First-principles data

compound & space group & system & method & remark & ionization energy [eV] & observed \\
\hline
Sb4 Se1 Te5 & C2/m & (010) surface, film thickness 4.2 Å & PBE+D3(BJ) & - & 4.5 & - \\
iron pyrite (FeS2) & - & (001) surface, film thickness 8.0 Å & PBE & doubtful & 4.5 & - \\
magnesium zinc oxide (Mg3ZnO4) & C2/m & (010) surface, film thickness 4.5 Å & PBE & - & 4.3 & - \\
tin silicide (SnSi3) & Pmma & (100) surface, 4.0 Å slab, dangling bonds saturated with H & PBE & - & 4.8 & - \\
copper niobium oxide (CuNbO3) & C2/m & (100) surface, film thickness 7.6 Å & PBE & - & 5.7 & - \\
WZ indium phosphide & - & (10-10) surface, film thickness 14.3 Å & r2SCAN & - & 5.3 & InP (F-43m): ionisation energy = 5.85 eV \\
C3 Ge1 Si3 Sn1 & P3m1 & (11-20) surface, film thickness 6.7 Å & r2SCAN & - & 4.7 & - \\
Y2Si3N4O3 & P-421m & (100) surface, 7.6 Å film & r2SCAN & - & 4.5 & - \\
tungsten molybdenum selenide (WMoSe4) & C2/m & nanosheet, N = 2 layers & r2SCAN & - & 5.2 & - \\
cadmium zinc selenide (CdZn4Se5) & I-4m2 & (100) surface, film thickness 4.1 Å & PBE & - & 5.7 & - \\
Pb2 S1 Se1 & P4mm & (110) surface, film thickness 12.3 Å & HSE06 & - & 4.7 & - \\
barium zirconate (BaZrO3) & I4/mcm & (100) surface, film thickness 6.0 Å & PBE0@PBE & - & 6.3 & - \\
zinc-blende SiGe & - & (110) surface, 9.8 Å slab, dangling bonds saturated with H & PBEsol & - & 4.5 & - \\
lithium indium oxide (LiInO2) & R-3m & (11-20) surface, film thickness 9.5 Å & PBEsol & - & 5.5 & - \\
TlTaS3 & Pnma & (010) surface, 6.9 Å film & PBEsol & - & 6.0 & - \\
yttrium orthoaluminate (YAlO3) & - & (11-20) thin film, t ≈ 11 Å, outermost O atoms replaced with S & HSE06@PBE & - & 8.2 & - \\
magnesium cadmium zinc telluride (Mg2CdZn2Te5) & Imm2 & (010) surface, film thickness 4.4 Å & PBEsol & - & 5.6 & - \\
tin lead sulfide (SnPbS2) & - & (110) thin film, approx. thickness: 12 Å, orientation: {100} (parent cubic basis), substitution: Mg for outermost Pb & rev-vdW-DF2 & - & 4.4 & - \\
Pb5 S4 Se1 & Immm & (100) surface, film thickness 8.6 Å & AM05 & - & 4.6 & - \\
rhombohedral lanthanum aluminate & R-3c & (11-20) surface, film thickness 10.7 Å & r2SCAN+D3(BJ)-ATM & - & 6.5 & - \\
Al2PAs & R3m & (11-20) surface, 6.0 Å film & PBE+D3(BJ) & - & 5.5 & - \\
boron nitride (BN) & P-6m2 & nanosheet, N = 3 layers & PBE & - & 5.8 & - \\
gallium aluminum arsenide (Ga2AlAs3) & Imm2 & (010) surface, film thickness 6.0 Å & MS2 & - & 5.5 & - \\
orthorhombic MgSiN2 & Pna21 & (100) surface, 8.0 Å film & LDA & - & 5.1 & - \\
lithium calcium silicate (Li2CaSiO4) & I-42m & (100) surface, film thickness 12.6 Å & rVV10 & doubtful: the cell may not be fully relaxed & 7.0 & - \\
cadmium mercury telluride (CdHg2Te3) & P3m1 & (11-20) surface, film thickness 6.9 Å & LDA & - & 5.2 & - \\
copper(I) iodide (CuI) & P3m1 & nanosheet, N = 3 layers & PBE+D3(BJ) & - & 4.7 & CuI (F-43m): ionisation energy = 5.2 eV \\
intermetallic NaBaBi & P-62m & (10-10) surface, film thickness 22.3 Å & RPBE & - & 2.6 & - \\
Sn3Ge3SeS2Te3 & Cm & (010) surface, 6.2 Å film & PBE & - & 4.5 & - \\
CuPN2 & I-42d & (110) surface, 4.6 Å film & PBE+D4 & - & 5.5 & - \\
indium aluminum arsenide (In3Al2As5) & Imm2 & (100) surface, film thickness 4.2 Å & r2SCAN & - & 5.6 & - \\
stishovite (silica) & P42/mnm & (110) surface, film thickness 5.9 Å & PBE+D3 & - & 8.1 & SiO2 (amorphous): ionisation energy = 9.4 eV \\